* Ga₂Ta₄C (C2/m, No. 12): DFT (r2SCAN) resistivity ρ at 300 K 27 μΩ·cm
* In₂BaAs₂ (P6₃/mmc, No. 194): r2SCAN+rVV10 net spin moment 0.0 μB per atom
* GaNiY (Pnma, No. 62): r2SCAN+rVV10 net spin moment 0.0 μB per atom
* Cu₂BaO₄ (I4₁/a, No. 88): hybrid DFT (HSE06) highest zone-centre vibrational wavenumber from HSE06, excluding the LO shift 671 cm-1, integrated molar absorption coefficient of the strongest IR line at the HSE06 level 1339 km/mol per formula unit, ΣI_IR/V (all modes, HSE06) 39.48 km/mol per Å³, relative contribution of the most intense peak to the total infrared intensity at the HSE06 level 37 %, wavenumber of the most intense infrared band calculated with HSE06 638 cm-1
* GaNdBaO₄ (P2₁2₁2₁, No. 19): r2SCAN+rVV10 K_0 113 GPa
* InZn₂CuS₄(110) surface (Pmn2₁, No. 31): DFT (r2SCAN) specific surface energy 0.4 J/m^2
* HgBeTe2 (I-42d), temperature: 600, bands: hse06, carriers: electrons, doping: 19: phonons at Γ and the response to a field (r2SCAN) AMSET input static dielectric constant ε_0 15.1, ħω_po 13 meV
* SnGaCuSe₄ (I4̄, No. 82): a fit to the RPA's screening (on r2SCAN's bands) inverse screening radius 1.19 Å⁻¹
* A15 OsNb₃ (Pm3̄n, No. 223): r2SCAN, from the Fermi surface mean free-carrier plasma frequency ω_pl 4.84 eV
* PtZn₂O₄ (Imma, No. 74): DFT (r2SCAN) K_0 171 GPa
* Mn₃Ag₄O₈ (R32, No. 155): harmonic phonons (r2SCAN, with PBEsol+U's Born charges) min ω_opt(Γ) (r2SCAN, < 0 if imaginary) -16 cm-1, highest optical phonon frequency at the Gamma point calculated with r2SCAN without LO/TO splitting 641 cm-1, minimum r2SCAN phonon frequency at cell-doubling zone-boundary points (negative if imaginary) -15 cm-1, wavenumber of the largest imaginary mode at the r²SCAN level (written as negative, 0 if absent) -16 cm-1, max. phonon freq. (r2SCAN) 659 cm-1
* zinc-blende BePo (F4̄3m, No. 216): r2SCAN's bands fitted to HSE06's (with spin-orbit coupling) electronic band gap used (HSE06 hybrid functional, spin-orbit effects included) 1.37 eV